A (001) slab of Ga2La3Ge4 (about 8 Å thick (on the ordered crystal's own axes), with Sn for the outermost Ga) was studied in GGA-PBEsol, where its work function equals 3.89 eV.

The (11-20) surface of TiNbMo [P3m1] (11.2 Å film) was studied in optB88-vdW, where its work function equals 4.16 eV.

Within GGA-PBEsol, a (001) slab of SrBa (about 10 Å thick, with La for the outermost Ba) is found to have a work function of 2.72 eV.

Within r²SCAN, the (110) surface of NbW [P4/nmm] (11.2 Å film) is found to have a work function of 3.85 eV.